First-principles data

## one Pd atom on free-standing pristine monolayer GaS
r2SCAN+rVV10 results
remark: not checked against measurements; a trap on the path costs more to leave
ΔE‡ for passage through the sheet, relative to the landing site: 0.42 eV

## gaseous ZnF2⁻, doublet, anion of: zinc difluoride
ωB97X-D3(BJ) results
harmonic vibrational frequency of mode 1 of 3 (ascending order): 145 cm^-1
harmonic vibrational frequency of mode 2 of 3 (ascending order): 458 cm^-1
harmonic vibrational frequency of mode 3 of 3 (ascending order): 486 cm^-1